Simulation summary

Task: estimate the r2SCAN result for B on Ga's site next to Li on Ga's site in wurtzite GaN (P63mc) (charge -1, C1 symmetry, local vibrational mode: the 6th highest of 9, in a phonon gap) (remark: its lab check passed, but had no case like this).
Answer: isotope shift of the harmonic wavenumber (¹⁰B in place of ¹¹B at the defect's B) 4.5 cm-1 and isotope shift of the harmonic wavenumber (¹⁵N in place of ¹⁴N at an N 1.60 Å from the defect's B) -3.9 cm-1